{"formula": "VRhAs", "sg": "Pnma", "case": "T/K = 600", "xc": "r²SCAN", "frequency at 50% cumulative lattice thermal conductivity for 100 nm grains [cm-1]": 85, "frequency at 90% cumulative lattice thermal conductivity for 100 nm grains [cm-1]": 174}